Calculated properties

Al3PAsSb (space group No. 156) was studied in PET-OMAD-S+D3(BJ) (machine-learned potential), where its energy of formation equals -0.3 eV per atom.